First-principles data

Task: estimate the LDA result for Sc3In in Pm-3m.
Answer: density of electronic states g(E) within roughly 0.2 eV on either side of the Fermi level 1.736 states/eV per atom and average Fermi velocity 1.785 10⁵ m/s

Task: estimate the rVV10 result for ZnCu7 in Fm-3m.
Answer: density of electronic states g(E) within roughly 0.2 eV on either side of the Fermi level 0.319 states/eV per atom

Task: estimate the r²SCAN result for beta-MoGe2 in I4/mmm.
Answer: density of electronic states g(E) within roughly 0.2 eV on either side of the Fermi level 0.157 states/eV per atom, average Fermi velocity 4.256 10⁵ m/s, Voigt–Reuss–Hill shear modulus 145.1 GPa, Young's modulus (Voigt–Reuss–Hill average) 341.5 GPa, stiffness matrix element C11 329.4 GPa and stiffness matrix element C12 109.1 GPa

Q: What does rVV10 give for HfPd2Se6 in C2/m (-2% biaxial strain in the (010) plane)?
A: The density of electronic states g(E) within roughly 0.2 eV on either side of the Fermi level is 0.266 states/eV per atom, the E_strained − E_unstrained is 4.437 meV per atom and the average in-plane stress (σxx + σyy)/2 (tensile > 0) is -1.501 GPa.

Task: estimate the TM result for Ta6FeP2 in P-62m (+2.25% shear strain between [1-100] and [11-20]).
Answer: density of electronic states g(E) within roughly 0.2 eV on either side of the Fermi level 0.695 states/eV per atom

Q: What does WC give for cubic perovskite SrFeO3 in Pm-3m?
A: The density of electronic states g(E) within roughly 0.2 eV on either side of the Fermi level is 0.231 states/eV per atom, the spin polarization near EF is -28.41 % and the maximum site-projected spin moment is 2.752 μ_B.
Experimentally, it has an ordered moment of 2.7 μB (cubic perovskite, for Fe, 77 K, stoichiometric, helical order).

Task: estimate the LDA result for Hf4Si2CP in P-3m1.
Answer: density of electronic states g(E) within roughly 0.2 eV on either side of the Fermi level 0.537 states/eV per atom

Task: estimate the r²SCAN result for Ti2PdNi3Al2 in P3m1 (uniaxial ε_[1-100] = +2%, ε⊥ = 0).
Answer: density of electronic states g(E) within roughly 0.2 eV on either side of the Fermi level 0.676 states/eV per atom, E_strained − E_unstrained 4.294 meV per atom and uniaxial stress σ (positive in tension) 5.151 GPa